DFT results

Calculations on vacancy-mediated migration of Mg in TiRu (#221) (substitutional on the Ti site, paired with V_Ti) with optB86b-vdW on r2SCAN geometries (remark: not checked against measurements; may not be converged with the cell's size) yield a solute-vacancy binding energy (positive if they attract) of -0.35 eV.